First-principles data

RPBE//rev-vdW-DF2 run on Al(CH3)* + H* → Al* + CH4* on the Rh(100) surface (remark: this method puts whole depositions too far uphill) finished: reaction energy at infinite separation of the adsorbed species = 0.37 eV
optB88-vdW//rev-vdW-DF2 run on AlH(CH3)Cl* dissociation to AlHCl* + CH3* on NiAl(100)-Al (remark: this method puts whole depositions too far uphill) finished: reaction energy at infinite separation of the adsorbed species = -0.16 eV